First-principles data

SCAN run on PbLaSn2GeP3S12 in P1 finished: magnetic moment = 0.00 μB/atom
r2SCAN+rVV10 run on Se2S in C2 finished: magnetic moment = 0.00 μB/atom
DFT-HSE06 run on CaSiTeO6 in P312 finished: magnetic moment = 0.00 μB/atom
DFT-r2SCAN run on Cs4AgCl3 in Pm-3m finished: magnetic moment = 0.00 μB/atom
r2SCAN+rVV10 run on KPo4Te3 in Pm-3m finished: magnetic moment = 0.00 μB/atom
r2SCAN+rVV10 run on VWSe2S2 in P-6m2 (remark: the magnetic order is undecided) finished: magnetic moment = 0.17 μB/atom
r2SCAN+rVV10 run on 1T-VSe2 (remark: the magnetic order is undecided) finished: magnetic moment = 0.36 μB/atom
r2SCAN+rVV10 run on Hf5IrBi2 in I4/mcm finished: magnetic moment = 0.00 μB/atom
DFT-r2SCAN run on MgPTe3 in R-3 finished: magnetic moment = 0.00 μB/atom
DFT-HSE06 run on LiGaO2 in Pna21 finished: magnetic moment = 0.00 μB/atom
DFT-r2SCAN run on Ca3MgO in Pm-3m finished: magnetic moment = 0.00 μB/atom
DFT-r2SCAN run on Ti3ZnN in Pm-3m finished: magnetic moment = 0.00 μB/atom
DFT-r2SCAN run on CdSn12Te10S3 in R3 finished: magnetic moment = 0.00 μB/atom
DFT-r2SCAN run on ZnBe2Te3 in Imm2 finished: magnetic moment = 0.00 μB/atom
DFT-HSE06 run on CaFeO3 in P21/c finished: magnetic moment = 0.80 μB/atom
r2SCAN+U run on Ca8Cr3RhV4O24 in P-1 finished: magnetic moment = 0.00 μB/atom
DFT-r2SCAN run on Ta6InSb in Pm-3 finished: magnetic moment = 0.00 μB/atom
DFT-r2SCAN run on ScAl(BO3)2 in R-3 finished: magnetic moment = 0.00 μB/atom
r2SCAN+rVV10 run on BiInS3 in P21/m finished: magnetic moment = 0.00 μB/atom
DFT-r2SCAN run on Sr2AlRhO6 in Cm (remark: the magnetic order is undecided) finished: magnetic moment = 0.00 μB/atom
DFT-r2SCAN run on GeTc2O6 in P-31m finished: magnetic moment = 0.00 μB/atom
r2SCAN+rVV10 run on LiCu2Bi7Sb2 in P3m1 finished: magnetic moment = 0.00 μB/atom
DFT-r2SCAN run on La2SnO2S2 in R-3m finished: magnetic moment = 0.00 μB/atom
DFT-r2SCAN run on Mg2SiB2 in P-6m2 finished: magnetic moment = 0.00 μB/atom